First-principles data

monoclinic lithium tetraiodoindate [P2_1/c, No. 14]
functional: r2SCAN+rVV10
pressure coefficient of the band gap dE_g/dP: -138 meV/GPa
calculated dE_g/d ln V: 1.60 eV
calculated change in the smallest direct energy gap per unit volumetric strain: 1.60 eV
inverse volume compressibility: 11.6 GPa

monoclinic BaAg2RuF8 [P2/m, No. 10]
functional: r²SCAN
pressure coefficient of the band gap dE_g/dP: -37.6 meV/GPa
calculated dE_g/d ln V: 1.32 eV
calculated change in the smallest direct energy gap per unit volumetric strain: 1.27 eV
fractional change in magnetic moment per fractional change in volume: 0.18
inverse volume compressibility: 35.1 GPa